First-principles data

Calculations on cubic Sc1 Zn3 [Pm$\bar{3}$m] with DFT (r2SCAN) yield a root mean square Fermi velocity of 5.82 10⁵ m/s, an ω$_p$,a of 6.73 eV, a plasma frequency for light polarized along b of 6.73 eV and a plasma frequency along the c axis of 6.73 eV. Calculations on tetragonal Cu4 Mg1 P2 [P4$_2$/mnm] with DFT (r2SCAN) yield a root mean square Fermi velocity of 5.85 10⁵ m/s, an ω$_p$,a of 2.59 eV, a plasma frequency for light polarized along b of 2.59 eV and a plasma frequency along the c axis of 3.98 eV. With DFT (r2SCAN), we obtain for orthorhombic B2 Nb1 Ta2 [Cmmm] a root mean square Fermi velocity of 6.38 10⁵ m/s, an ω$_p$,a of 4.18 eV, a plasma frequency for light polarized along b of 4.13 eV and a plasma frequency along the c axis of 5.39 eV. Calculations on tetragonal Ba2 K1 O12 Sr1 Ta2 Ti2 [P$\bar{4}$m2] with DFT (r2SCAN) yield a root mean square Fermi velocity of 3.88 10⁵ m/s, an ω$_p$,a of 2.51 eV, a plasma frequency for light polarized along b of 2.51 eV and a plasma frequency along the c axis of 2.50 eV. Calculations on hexagonal In1 S2 Ti1 [P6$_3$/mmc] with DFT (r2SCAN) yield a root mean square Fermi velocity of 4.82 10⁵ m/s, an ω$_p$,a of 4.83 eV, a plasma frequency for light polarized along b of 4.83 eV and a plasma frequency along the c axis of 1.78 eV. With DFT (r2SCAN), we obtain for L21 AgAuZn$_2$ a root mean square Fermi velocity of 14.87 10⁵ m/s, an ω$_p$,a of 9.28 eV, a plasma frequency for light polarized along b of 9.28 eV and a plasma frequency along the c axis of 9.28 eV. With DFT (r2SCAN), we obtain for PdP [P63/mmc] a root mean square Fermi velocity of 7.63 10⁵ m/s, an ω$_p$,a of 5.62 eV, a plasma frequency for light polarized along b of 5.62 eV and a plasma frequency along the c axis of 7.59 eV. Calculations on hexagonal Cu2 Ga1 Mg1 [P6$_3$/mmc] with DFT (r2SCAN) yield a root mean square Fermi velocity of 10.79 10⁵ m/s, an ω$_p$,a of 7.80 eV, a plasma frequency for light polarized along b of 7.80 eV and a plasma frequency along the c axis of 5.55 eV. With DFT (r2SCAN), we obtain for D03 TaW$_3$ a root mean square Fermi velocity of 8.87 10⁵ m/s. Calculations on Sc4Zr5 [P-6m2] with DFT (r2SCAN) yield a root mean square Fermi velocity of 2.27 10⁵ m/s, an ω$_p$,a of 2.31 eV, a plasma frequency for light polarized along b of 2.31 eV and a plasma frequency along the c axis of 2.22 eV. Calculations on tetragonal Au2 Sb1 Sn1 [P4/mmm] with DFT (r2SCAN) yield a root mean square Fermi velocity of 13.38 10⁵ m/s, an ω$_p$,a of 9.52 eV, a plasma frequency for light polarized along b of 9.52 eV and a plasma frequency along the c axis of 9.12 eV. With DFT (r2SCAN), we obtain for rhombohedral O1 Ti3 [R$\bar{3}$c] a root mean square Fermi velocity of 2.23 10⁵ m/s, an ω$_p$,a of 1.72 eV, a plasma frequency for light polarized along b of 1.72 eV and a plasma frequency along the c axis of 2.48 eV. With DFT (r2SCAN), we obtain for PaTcGe [P4/nmm] a root mean square Fermi velocity of 2.64 10⁵ m/s. With DFT (r2SCAN), we obtain for orthorhombic B1 Pd4 Pt2 [Fddd] a root mean square Fermi velocity of 4.05 10⁵ m/s, an ω$_p$,a of 5.04 eV, a plasma frequency for light polarized along b of 4.95 eV and a plasma frequency along the c axis of 5.13 eV. Calculations on LiAu2Ge [Fm-3m] with DFT (r2SCAN) yield a root mean square Fermi velocity of 9.42 10⁵ m/s, an ω$_p$,a of 5.60 eV, a plasma frequency for light polarized along b of 5.60 eV and a plasma frequency along the c axis of 5.60 eV. With DFT (r2SCAN), we obtain for Mo2As [P4/nmm] a root mean square Fermi velocity of 3.62 10⁵ m/s, an ω$_p$,a of 2.98 eV, a plasma frequency for light polarized along b of 2.98 eV and a plasma frequency along the c axis of 0.67 eV.